Computed values

## Y2Zn2Sn (P4/mbm)
r2SCAN meta-GGA results
mean Y Bader volume: 17.4 Å³
mean Zn Bader volume: 22.5 Å³
mean Sn Bader volume: 32.7 Å³

## Ni6Sn2P (P-62m)
r2SCAN meta-GGA results
mean Ni Bader volume: 11.8 Å³
mean Sn Bader volume: 17.4 Å³
mean P Bader volume: 11.9 Å³

## Sc3IrAg2 (Cmmm)
r2SCAN meta-GGA results
mean Sc Bader volume: 11.1 Å³
mean Ir Bader volume: 28.3 Å³
mean Ag Bader volume: 25.4 Å³

## Sr2AgAu3Sb4 (P-4m2)
r2SCAN+rVV10 results
mean Sr Bader volume: 20.5 Å³
mean Ag Bader volume: 21.5 Å³
mean Au Bader volume: 27.1 Å³
mean Sb Bader volume: 27.7 Å³